[r²SCAN+D3(BJ)] SiO2 (silicon(IV) oxide) (No. 141) (remark: doubtful: it includes the strain energy of another functional's geometry): ΔE (vs. P41212 phase) = 163.2 meV per atom
[PBEsol] SnF2 (P42/mnm): ΔE (vs. P41212 phase) = 88.46 meV per atom